Simulation summary

The etch step (*O)SiF3 + *Si-F → *O-*Si + SiF4(g), where the two that stay were already bonded before the step (SiF4 leaving, with a neighbour's F; once the site has reacted with 1 HF) on a-SiO2 with 4.1 F atoms/nm² (reacting Si initially has nearest neighbors F at 1.56, 1.57 and 1.57 Å and O at 1.61 Å and loses its bond to the one at 1.61 Å, 1.45 nm² cell) was studied in RPBE//r²SCAN+rVV10 (remark: r2SCAN+rVV10 missed its lab check on barriers; one patch of a glass that a learned potential made; one site of one small amorphous model; the saddle covers only part of the step; the saddle may be that of another motion; the surface is metastable, as it has a lower form), where its Ea equals 2.66 eV and its overall activation barrier including desorption (largest uphill energy difference from any state to a later one) equals 2.66 eV.
The etch step (*Ge)GeCl3 + HF(g) → *GeH + GeCl3F(g) (HF breaking the last Ge-Ge back bond) on H-terminated Ge(111) (one H per surface Ge atom) (periodic slab with a lateral area of 1.25 nm²) was studied in HSE06-D3(BJ)//r²SCAN+rVV10 (remark: r2SCAN+rVV10 missed its lab check on barriers), where its activation energy Ea with respect to the adsorbed reactant state equals 2.48 eV, its TS energy relative to isolated reactants equals 2.24 eV and its reverse activation barrier with respect to the adsorbed final state equals 1.78 eV.